Task: estimate the PBEsol result for MgMoF6 (P-31c) ((0001)-plane biaxial strain: -1.6%).
Answer: calculated band gap 0.00 eV

Q: What does r2SCAN give for Al5Ga3N8 (C222) (uniaxial strain ∥ [100]: -0.75%)?
A: The volume is 8.6 Å³/atom.

Q: What does HSE06 give for Ta8Ni3Pt (Ibam)?
A: The calculated band gap is 0.00 eV.

Task: estimate the LDA result for Ca2MgNi4Al3 (P-4m2).
Answer: calculated band gap 0.00 eV